{"formula": "zinc blende ZnO doped with Y on 12.5% of cation sites, charge-compensated by cation vacancies on 6.25% of cation sites", "case": "fully relaxed Zn39Y6O48 supercell, one special quasi-random structure", "xc": "LDA", "remark": "not checked against measurements", "ΔE relative to wurtzite [meV per formula unit]": 9.2}
{"formula": "Al7BN8", "sg": "#8", "case": "Ir-for-Al substitution (Ir_Al), ordered alloy, Wyckoff 4b, NN: 4 N, d_avg = 1.90 Å, Δμ_i = 0 vs. pure elements", "xc": "r2SCAN with HSE06 band edges", "remark": "not checked against measurements", "formation energy for E_F in the middle of the band gap [eV]": 7.03, "stable charge state q at midgap E_F [e]": 0.00}
{"formula": "bilayer α-In2Se3-type In2S3 with neither fourfold side at the interface, sliding from AbBcA BaCcB to AbBcA CbAaC stacking", "case": "P_⊥ = 2 GPa, sites bottom → top, anions uppercase", "xc": "r2SCAN+rVV10", "remark": "not checked against measurements", "magnitude of ΔV across a lone α-In2Se3-type In2S3 layer on this lattice [V]": 1.64}
{"formula": "GaAs", "sg": "#216", "case": "Li interstitial at the As-core 90° Shockley partial dislocation, Burgers vector 1/6⟨112⟩, line along ⟨110⟩, glide plane (111), core structure: glide set, with the double-period reconstruction, one defect per 16.0 Å of line", "xc": "r²SCAN", "nearest-neighbor distance of Li in bulk, q = +1 [Å]": 2.50, "Lowdin charge of Li, bulk defect in charge state +1 [e]": 0.76}
{"formula": "vitreous MgSiO3", "case": "reaction Mg-O + NH3 → Mg-NH2 + H-O of one molecule with one Mg-O bond, lowest value found among bonds of this type", "xc": "PBE0-D3(BJ) on r2SCAN+rVV10 geometries", "remark": "the same calculation in r2SCAN+rVV10 missed its lab check on reaction energies; a learned potential made the glass; the search is unsure in glasses with a metal; the attacked bond doesn't fully break", "ΔE_rxn (vs. free molecule + empty glass, negative = favourable) [eV]": -0.55}
{"formula": "ScF3(100) slab at its fivefold-coordinated site", "case": "reaction Sc* + 3 F* + Htfac(g) → Sc vacancy + ScF2(tfac)(g) + HF(g) (tfac = trifluoroacetylacetonate) at a top Sc atom (originally bonded to 5 F), 1.62 nm² surface cell", "xc": "rev-vdW-DF2//r2SCAN+rVV10", "remark": "r2SCAN+rVV10 missed its lab check on which materials etch; includes a rearrangement of the surface; the vacancy's form may be peculiar to r2SCAN+rVV10", "overall reaction energy per atom removed [eV]": 4.32}
{"formula": "zinc-blende Si0.5Ge0.5", "case": "Mn-for-Si substitution (Mn_Si), an ordered alloy, charge -1, spin 2, about Cs symmetry, nucleus: Mn with 4 Ge at 2.46 to 2.52 Å, part of the defect and with the most spin", "xc": "DD-PBE0 on HSE06 geometries", "remark": "transition-metal guests' couplings missed their lab check; may be spin-contaminated; the orbital term is left out, and may be large", "isotropic ⁵⁵Mn HFC a_iso [MHz]": -39.6, "axial hyperfine constant b(⁵⁵Mn) (A∥ = A_iso + 2b) [MHz]": -8.79}
{"formula": "InGaZnO4", "sg": "#10", "case": "Al-for-Ga substitution complexed with an O self-interstitial (Al_Ga–O_i), cation-ordered structure, total magnetic moment 0 μB for q = +2 and 1 μB for q = +1", "xc": "r²SCAN", "remark": "one charge would lose its carrier to a band; this method missed its lab check", "(+2/+1) double donor level above the valence band [eV]": -0.62, "(+2/+1) double donor level below the conduction band [eV]": 2.41}
{"formula": "m-HfO2", "case": "C-for-O substitution complexed with a Sr-for-Hf substitution (C_O–Sr_Hf), charge -1, spin 1/2, on the O site with 3 Hf at a mean 2.08 Å, about C1 symmetry, nucleus: O with 3 Hf at 2.06 to 2.09 Å, 2.75 Å from the atom with the most spin", "xc": "PBEsol on HSE06 geometries", "isotropic ¹⁷O hyperfine constant A_iso [MHz]": -12.4, "axial component of the ¹⁷O hyperfine tensor, (A∥ − A_iso)/2 [MHz]": -5.29, "oxygen-17 quadrupole coupling constant (QCC) [MHz]": 0.72, "site spin magnetisation (Voronoi-cell integration) [electrons]": 0.036}
{"formula": "single Pd atom adsorbed at a close-packed step of Ir(100)", "xc": "transition-state theory on PBEsol with r2SCAN+rVV10's prefactor", "remark": "the same calculation in r2SCAN+rVV10 missed its lab check on barriers", "Γ_hop per path on the terrace at 25 °C [s⁻¹]": 0.00080, "Γ_hop per path on the terrace at 100 °C [s⁻¹]": 1.1, "Γ_hop per path on the terrace at 250 °C [s⁻¹]": 4000, "Γ_hop per path on the terrace at 400 °C [s⁻¹]": 380000}
{"formula": "gaseous TiO", "case": "name: titanium monoxide", "xc": "binary-encounter-Bethe (BEB) theory on G0W0 levels//ωB97X-D3(BJ)", "remark": "not checked against measurements", "electron-impact total ionization cross section (TICS) at 50 eV [Å²]": 6.14, "electron-impact total ionization cross section (TICS) at 70 eV [Å²]": 6.35, "electron-impact total ionization cross section (TICS) at 100 eV [Å²]": 6.20, "electron-impact total ionization cross section (TICS) at 200 eV [Å²]": 5.06, "electron-impact total ionization cross section (TICS) at 500 eV [Å²]": 3.09, "electron-impact total ionization cross section (TICS) at 1000 eV [Å²]": 1.90}
{"formula": "Ni2Si", "sg": "#62", "case": "Mn diffusion by exchange with a vacancy, replacing nickel, paired with a nickel vacancy, b the shortest and c the longest axis", "xc": "r²SCAN", "Bader charge on Mn at the saddle point [e]": 0.56, "μ(Mn) at the transition state [μB]": 3.41, "V_rel (saddle point) [Å3]": 3.4, "minimum Mn-Si distance at the transition state [Å]": 2.28, "minimum Mn-Ni distance at the transition state [Å]": 2.43}
{"formula": "decomposition of CH4* to CH3* + H* on Al/Ir-terminated IrAl(110) preloaded with 7.8 CH3/nm²", "case": "surface cell area 1.02 nm²", "xc": "optB88-vdW//rev-vdW-DF2", "remark": "the same calculation in rev-vdW-DF2 missed its lab check on clean surfaces' barriers; the barrier may be too high, as the path starts above the reactants' lowest state", "forward barrier E_a,fwd, referenced to the adsorbed reactant [eV]": 2.10, "reverse barrier height, E_b,rev, from products at infinite separation on the surface [eV]": 0.64, "transition-state energy referenced to the vapour-phase reactant [eV]": 1.94, "transition-state energy relative to that on the clean surface, both referenced to the gas phase [eV]": 1.33}
{"formula": "amorphous InGaO_x (In/Ga = 1/5)", "case": "O atom (bonded to 3 Ga at 1.86 to 1.88 Å) (the highest in coupling of 3 such), quenched structure 4, no defects", "xc": "r²SCAN", "remark": "such values missed their lab check; a learned potential made the glass", "¹⁷O quadrupolar coupling constant C_Q [MHz]": 6.67, "asymmetry parameter η of the electric field gradient tensor": 0.22}
{"formula": "niobium adatom on molybdenum (100)", "xc": "GGA-PBEsol", "shortest distance to an Mo atom at the most stable adsorption site [Å]": 2.57, "Δz from the clean surface's topmost atom, at the most stable binding site [Å]": 1.46, "Bader charge at the most stable site [e]": 0.13, "abs(m_s) of the adatom from Hirshfeld partitioning, lowest-energy adsorption site [μB]": 0.00}
{"formula": "O vacancy decorated with 2 H atoms near the amorphous HfO2/amorphous Al2O3 interface", "case": "0.1 Å from interface 1 on the amorphous Al2O3 side", "xc": "HSE", "remark": "one site in one model; a metastable level; the passivant doesn't stay bonded at the defect; includes a wider rearrangement of the stack; this method missed its lab check", "(+4/+3) charge transition level above the a-HfO2 VBM [eV]": 4.91, "(+3/+2) charge transition level above the a-HfO2 VBM [eV]": 1.51}
{"formula": "aqueous conversion of [MoO(HPO4)(H2O)4] (distorted octahedral, singlet, ligand bound by 1 phosphoryl O, protonated at phosphoryl O) to [Mo(H2PO4)(OH)3(H2O)2] (octahedral, triplet, ligand bound by 1 phosphoryl O, protonated at phosphoryl O ×2)", "case": "balanced by liquid water; ligand, in any protonation state: phosphate", "xc": "ωB97M-V/SMD//B3LYP-D4 with no outer waters", "remark": "not checked against measurements", "ΔG° at 25 °C [kJ mol⁻¹]": -5.6}
{"formula": "amorphous In-Zn oxide (In:Zn = 1:1)", "case": "Zn atom (bonded to 4 O; to 5 O without the defect; 3.81 Å from the defect) at interstitial H (charge +1; as a hydroxyl; nearest metals Zn at 2.2 Å, In at 2.6 Å, In at 2.7 Å, In at 2.7 Å and In at 2.9 Å)", "xc": "LAK on r2SCAN geometries", "remark": "such values missed their lab check; a learned potential made the glass", "electric quadrupole interaction constant C_Q(⁶⁷Zn) [MHz]": 19.4}
{"formula": "silicon (100)-(2×1) surface whose dimers each carry one NH2 and one H, with NH2 always on the same side of the row", "case": "etch step (*Si)2(*SiH)Si(NH2) + HF(g) + H2O(g) → (*Si)2SiF(NH2) + *SiH2 + H2O(g) (HF breaking the Si-Si dimer bond, with H2O as the proton's relay), 1.18 nm² surface cell", "xc": "r2SCAN+rVV10", "remark": "not checked against measurements", "co-adsorption energy of the two reactant molecules (negative if bound) [eV]": -1.44}
{"formula": "adsorbed AlCl3 on Al3Sc(111) (mixed Al/Sc termination, I precoverage 5.2 nm⁻²)", "case": "surface cell area 1.16 nm²", "xc": "rev-vdW-DF2", "remark": "this method missed its lab check on clean surfaces", "adsorption energy, with more negative values meaning stronger binding [eV]": -0.98}
{"formula": "diffusion of the pair of substitutional C and a vacancy on Si sites along the coincidence interface of C54 TiSi2(001) with Si-terminated 3C-SiC(111)", "case": "surface cells 3:7, twist θ = 10.7°, ε(SiC) = 1.6% and 1%, a < b < c", "xc": "r²SCAN", "remark": "this method missed its lab check; an idealized interface", "activation energy for migration along [110] [eV]": 2.35, "in-plane migration barrier perpendicular to [110] [eV]": 2.35, "migration barrier along the easiest direction, referenced to bulk [eV]": 1.01, "migration barrier in the easiest direction minus the bulk's, plus the segregation energy [eV]": -2.15}
{"formula": "amorphous InZnO_x (In/Zn = 1/2)", "case": "Zn atom (bonded to 4 O; 2.42 Å from the defect) at interstitial H (charge -1; as a hydroxyl; nearest metals Zn at 2.4 Å, Zn at 2.4 Å, Zn at 2.4 Å, Zn at 2.4 Å and In at 2.5 Å)", "xc": "HSE06 on r2SCAN geometries", "remark": "such values missed their lab check; a learned potential made the glass; it may ionize in a larger cell; metals trap two of the electrons, and in HSE06 such forms are almost never as stable as charge +1", "electric quadrupole interaction constant C_Q(⁶⁷Zn) [MHz]": 19.2}
{"formula": "inward migration of B at Si-terminated MnP-type RhSi(011)", "case": "a, b, c labelled so that b < a < c, 1.3 B atoms per square nanometre, from the lowest-energy site no deeper than 2.15 Å to the lowest-energy site between 2.15 and 4.3 Å deep", "xc": "rev-vdW-DF2 + harmonic transition-state theory", "remark": "not checked against measurements; metastable, as a structure with a displaced host atom lies lower", "log10 of the rate coefficient in 1/s at 200 °C": -1.6, "log10 of the rate coefficient in 1/s at 300 °C": 1.0, "log10 of the rate coefficient in 1/s at 400 °C": 2.7}
{"formula": "the third transition state in the aqueous oxidation of the Si-Si bond of Si(SiH3)(OH)2-SiH3 (a cluster model of silicon) by H2O2", "case": "2 further explicit waters, etchant at 1 mol/L, multistep oxidation; at this point: Si-O forms, Si-Si breaks, O-O breaks and H transfer", "xc": "B3LYP-D4/C-PCM", "Si(central)–Si(leaving) bond length [Å]": 2.464, "imag. freq. (abs. value) [cm⁻¹]": 401}